First-principles data

Ti2CdC (P63/mmc), wavelength: 800, thickness: 10 by PBEsol → yellowness b* -4, chroma C* 4, share of sunlight that a flat surface absorbs 47 %, transmittance of daylight through a film 10 nm thick 33 %, width of the hyperbolic range of photon energy 0.00 eV, contrast of the reflectance between polarisations at 800 nm 0 points
SnTa2MoS6 (P-6m2), wavelength: 633, thickness: 10 by r²SCAN → yellowness b* -10, chroma C* 10, share of sunlight that a flat surface absorbs 60 %, transmittance of daylight through a film 10 nm thick 51 %, width of the hyperbolic range of photon energy 0.25 eV, contrast of the reflectance between polarisations at 633 nm 4 points
BiTe2 (P-3m1), wavelength: 250, thickness: 10 by PBEsol → yellowness b* 0.00, chroma C* 0.00, share of sunlight that a flat surface absorbs 16 %, transmittance of daylight through a film 10 nm thick 21 %, width of the hyperbolic range of photon energy 0.00 eV, contrast of the reflectance between polarisations at 250 nm 8 points
CdCaLi (Imm2), wavelength: 670, thickness: 10 by PBEsol → yellowness b* 10, chroma C* 10, share of sunlight that a flat surface absorbs 24 %, transmittance of daylight through a film 10 nm thick 54 %, width of the hyperbolic range of photon energy 0.00 eV, contrast of the reflectance between polarisations at 670 nm 6 points
Cu4Na3Se4 (P2/m), wavelength: 633, thickness: 10 by PBEsol → yellowness b* -1, chroma C* 3, share of sunlight that a flat surface absorbs 69 %, transmittance of daylight through a film 10 nm thick 66 %, width of the hyperbolic range of photon energy 1.13 eV, contrast of the reflectance between polarisations at 633 nm 1 points
BiPbPo (P4/nmm), wavelength: 250, thickness: 10 by r²SCAN → yellowness b* -2, chroma C* 3, share of sunlight that a flat surface absorbs 24 %, transmittance of daylight through a film 10 nm thick 18 %, width of the hyperbolic range of photon energy 0.00 eV, contrast of the reflectance between polarisations at 250 nm 20 points
Au2Sr (P6/mmm), wavelength: 633, thickness: 10 by PBEsol → yellowness b* 21, chroma C* 23, share of sunlight that a flat surface absorbs 45 %, transmittance of daylight through a film 10 nm thick 49 %, width of the hyperbolic range of photon energy 0.18 eV, contrast of the reflectance between polarisations at 633 nm 48 points
Mo3Ti2S10 (Cm), wavelength: 633, thickness: 10 by r²SCAN → yellowness b* -3, chroma C* 5, share of sunlight that a flat surface absorbs 68 %, transmittance of daylight through a film 10 nm thick 44 %, width of the hyperbolic range of photon energy 0.07 eV, contrast of the reflectance between polarisations at 633 nm 17 points
LiBaAu (P-6m2), wavelength: 530, thickness: 10 by PBE → yellowness b* -5, chroma C* 5, share of sunlight that a flat surface absorbs 31 %, share of daylight that a film 10 nm thick passes 50 %, width of the hyperbolic range of photon energy 0.00 eV
BaCu2As2 (I4/mmm), wavelength: 633, thickness: 10 by r²SCAN → yellowness b* 12, chroma C* 13, share of sunlight that a flat surface absorbs 50 %, transmittance of daylight through a film 10 nm thick 54 %, width of the hyperbolic range of photon energy 0.43 eV, contrast of the reflectance between polarisations at 633 nm 54 points
Sn4IrTi (P4/nbm), wavelength: 633, thickness: 10 by PBEsol → yellowness b* -1, chroma C* 2, share of sunlight that a flat surface absorbs 42 %, transmittance of daylight through a film 10 nm thick 15 %, width of the hyperbolic range of photon energy 0.00 eV, contrast of the reflectance between polarisations at 633 nm 5 points
LiMg4Sn2 (P4/mmm), wavelength: 250, thickness: 10 by PBEsol → yellowness b* -5, chroma C* 6, share of sunlight that a flat surface absorbs 39 %, transmittance of daylight through a film 10 nm thick 10 %, width of the hyperbolic range of photon energy 0.00 eV, contrast of the reflectance between polarisations at 250 nm 1 points